Simulation summary

Task: estimate the PBEsol ΔSCF on r2SCAN+rVV10 geometries result for a surface Zr atom (bonded to 7 O, and to N of the adsorbate; 1.4 Å below the adsorbate-free surface's top heavy atom) beside the adsorbed product of the step O-H* + Ta(NMe2)5 → O-Ta(NMe2)4* + HNMe2 on hydroxylated monoclinic ZrO₂ (001) facet with 7.5 μ-OH groups per nm² (coverage = 0.93/nm2) (remark: its lab check passed, but had no case like this; the product may have lower forms; less sure for a transition metal in a compound).
Answer: core-level Zr 3d5/2 binding-energy shift (relative to the substrate's own line) -0.03 eV